Calculated properties

crystal & space group & system & method & remark & result \\
\hline
La$_{2}$Y$_{2}$Ge$_{2}$O & I4/mmm & N$_{O}$ defect, on 1 of 5 sublattice sites & HSE12 & doubtful: the average over energy may be far from the value at the Fermi level itself, and can even change the other way & average DOS within approximately ±0.4 eV of the Fermi level 0.567 states/eV per atom \\
Ta$_{2}$NbCN$_{2}$ & Cm & Va$_{N}^{0}$ defect (next to 4 Nb and 2 Ta), 36 atoms per supercell & v2-sregTM & - & average DOS within approximately ±0.4 eV of the Fermi level 0.418 states/eV per atom \\
Sc$_{5}$S$_{6}$ & C2/m & Mo$_{Sc}$ defect (site 3 of 3), on 1 of 15 sublattice sites & r2SCAN+rVV10 & - & average DOS within approximately ±0.4 eV of the Fermi level 0.367 states/eV per atom \\
Co$_{8}$Mn$_{3}$AlGa$_{4}$ & Pm-3m & - & HSE06 hybrid DFT & - & average DOS within approximately ±0.4 eV of the Fermi level 0.506 states/eV per atom; spin polarisation of the electronic states near the Fermi level -54.53 %; largest single-site spin moment (m$_{max}$) 3.647 Bohr magnetons \\
Ti$_{4}$GaC$_{2}$ & Cmcm & Va$_{Ga}^{0}$ defect, 42 atoms per supercell & r2SCAN meta-GGA & - & average DOS within approximately ±0.4 eV of the Fermi level 0.549 states/eV per atom \\
β′-Mg$_{9}$Si$_{5}$ & - & In$_{Mg}$ defect (4-fold site), on 1 of 18 sublattice sites & GGA-PBEsol & - & average DOS within approximately ±0.4 eV of the Fermi level 0.224 states/eV per atom \\
Cr$_{2}$Co$_{3}$Ni$_{3}$S$_{8}$ & F222 & - & r2SCAN meta-GGA & doubtful & average DOS within approximately ±0.4 eV of the Fermi level 0.539 states/eV per atom; spin polarisation of the electronic states near the Fermi level -57.81 %; largest single-site spin moment (m$_{max}$) 1.997 Bohr magnetons; formation energy referenced to the P-43m phases of CrNi$_{3}$S$_{4}$ and CrCo$_{3}$S$_{4}$ -52.59 meV/atom \\
Rh$_{5}$Co$_{8}$Ni$_{3}$ & P3m1 & - & BEEF-vdW & - & average DOS within approximately ±0.4 eV of the Fermi level 1.153 states/eV per atom; spin polarisation of the electronic states near the Fermi level -34.61 %; largest single-site spin moment (m$_{max}$) 1.827 Bohr magnetons \\
SrMg$_{2}$PtGe & I4mm & - & HSE06 hybrid DFT & - & average DOS within approximately ±0.4 eV of the Fermi level 0.350 states/eV per atom \\
MoTe2 & P21/m & - & rVV10 & - & average DOS within approximately ±0.4 eV of the Fermi level 0.384 states/eV per atom \\
TiNb$_{4}$WC$_{4}$ & P-1 & - & r2SCAN+SOC & - & average DOS within approximately ±0.4 eV of the Fermi level 0.390 states/eV per atom \\
MnAgAl$_{2}$ & P4/mmm & Re$_{Mn}$ defect, on 1 of 8 sublattice sites & r2SCAN meta-GGA & - & average DOS within approximately ±0.4 eV of the Fermi level 0.344 states/eV per atom; spin polarisation of the electronic states near the Fermi level -0.85 %; total magnetic moment per cell 20.38 Bohr magnetons; largest single-site spin moment (m$_{max}$) 3.110 Bohr magnetons \\
Zr$_{4}$InTe$_{8}$ & R-3m & C$_{i}^{0}$ defect, 26 atoms per supercell & r2SCAN meta-GGA & - & average DOS within approximately ±0.4 eV of the Fermi level 0.262 states/eV per atom \\
ScHfN$_{2}$ & P4/mmm & Sn$_{Hf}$ defect, on 1 of 8 sublattice sites & GGA-PBEsol & - & average DOS within approximately ±0.4 eV of the Fermi level 0.253 states/eV per atom \\
ScZr$_{4}$ & C2/m & Ti$_{Zr}$ defect, on 1 of 24 sublattice sites & HSE06 hybrid DFT & - & average DOS within approximately ±0.4 eV of the Fermi level 1.112 states/eV per atom \\
Sr$_{2}$Ag$_{6}$In & P-3m1 & - & OFR2 & - & average DOS within approximately ±0.4 eV of the Fermi level 0.410 states/eV per atom \\